DFT results

A neutral native In interstitial in In4N3P [No. 215] (32-atom supercell, elemental reference states) was studied in SevenNet-l3i5+D3(BJ) (machine-learned potential), where its energy of formation equals 2.4 eV.

A neutral Al-site vacancy in MoSi2-type OsAl2 (-1.6% biaxial (001) strain, 27-atom supercell, Os-rich conditions) was studied in LAK (remark: doubtful: it includes the strain energy of another functional's geometry), where its energy of formation equals 2.6 eV.

Within DFT (PBEsol), a neutral O-site vacancy (6-fold site) in tetragonal SrTiO3 [No. 140] (40-atom supercell, elemental reference states) is found to have an energy of formation of 5.3 eV.

A neutral Ta vacancy (site 1 of 2) in HfZrTa2O8 [Pm] (24-atom cell, from the pure elements) was studied in DFT (r2SCAN), where its energy of formation equals 2.3 eV.

Within revTPSS, a neutral Ta-site vacancy in TaNb2N3 [No. 189] (36-atom supercell, elemental reference states) (remark: doubtful: it includes the strain energy of another functional's geometry) is found to have an energy of formation of 4.1 eV.

A neutral Re-site vacancy in ZrReSi [No. 157] (27-atom supercell, elemental reference states) was studied in PET-OMat-S (machine-learned potential), where its energy of formation equals 2.0 eV.

A neutral Pt-site vacancy (next to 7 Ni, 1 Pt and 5 Si) in Pt2Ni6GeSi3 [No. 6] (24-atom supercell, elemental reference states) was studied in DFT (PBEsol), where its energy of formation equals 1.4 eV.

Within optB86b-vdW, a neutral W-site vacancy (site 2 of 4) in W4SSe7 [No. 6] (24-atom supercell, elemental reference states) (remark: doubtful: it includes the strain energy of another functional's geometry) is found to have an energy of formation of 4.7 eV.

Within DFT (r2SCAN), a neutral Ta-site vacancy in TaNbN [No. 157] (27-atom supercell, elemental reference states) is found to have an energy of formation of 2.8 eV.

Within PET-OMat-S (machine-learned potential), a neutral Zn-site vacancy in a sheet of ZnGeCl6 (32-atom supercell, elemental reference states) is found to have an energy of formation of 5.2 eV.

Within rVV10, a neutral Te-site vacancy (site 4 of 5) in AuSb2GaTe5 [No. 156] (36-atom supercell, elemental reference states) is found to have an energy of formation of 1.3 eV.

Within rVV10, a neutral native Ge interstitial in GeBi2Te4 [No. 166] (28-atom supercell, elemental reference states) is found to have an energy of formation of 1.8 eV.

A neutral Si-site vacancy (next to 3 Si and 1 Sn) in Si3Ge2Sn [No. 156] (24-atom supercell, elemental reference states) was studied in DFT (PBEsol), where its energy of formation equals 1.1 eV.

Within DFT (PBEsol), a neutral Ga-site vacancy in hexagonal InGaO3 (30-atom supercell, elemental reference states) is found to have an energy of formation of 9.7 eV.

A neutral Br interstitial in SrHBr [P4/nmm] (24-atom cell, from the pure elements) was studied in AM05 (remark: doubtful: it includes the strain energy of another functional's geometry), where its energy of formation equals 0.8 eV.

Within DFT (PBEsol), a neutral P-site vacancy (site 3 of 4) in Hf3Si3P8 [No. 44] (28-atom supercell, elemental reference states) (remark: doubtful: it includes the strain energy of another functional's geometry) is found to have an energy of formation of 0.2 eV.

Within RPBE, a neutral W-site vacancy in W2MoGe2Si4 [No. 44] (27-atom supercell, elemental reference states) (remark: doubtful: it includes the strain energy of another functional's geometry) is found to have an energy of formation of 2.5 eV.

Within DFT (PBE), a neutral B-site vacancy (site 1 of 5) in GaB5N5P [No. 156] (48-atom supercell, elemental reference states) is found to have an energy of formation of -0.1 eV.

Within DFT (PBEsol), a neutral interstitial H atom in CsHgF3 [No. 123] ((001) biaxial strain ε = +2%, 30-atom cell, relative to the pure elements) (remark: doubtful: it includes the strain energy of another functional's geometry) is found to have an energy of formation of 2.4 eV.

Within PET-OMat-S (machine-learned potential), a neutral native P interstitial in GaBPAs [No. 160] (28-atom supercell, elemental reference states) is found to have an energy of formation of 1.4 eV.

Within DFT (PBEsol), a neutral Ge vacancy in Ge3Si3N8 [R3] (28-atom cell, from the pure elements) is found to have an energy of formation of 8.5 eV.

Within DFT (r2SCAN), a neutral N-site vacancy in chalcopyrite MgSiN2 [No. 122] (32-atom supercell, elemental reference states) (remark: doubtful: it includes the strain energy of another functional's geometry) is found to have an energy of formation of 5.9 eV.

Within PBE+D3(BJ), a neutral native Pd interstitial in PdTaNbS6 [No. 8] (27-atom supercell, elemental reference states) is found to have an energy of formation of 0.0 eV.

A neutral Cd-site vacancy in Li4PdCdIn2 [No. 160] (32-atom supercell, elemental reference states) was studied in LAK (remark: doubtful: it includes the strain energy of another functional's geometry), where its energy of formation equals 0.7 eV.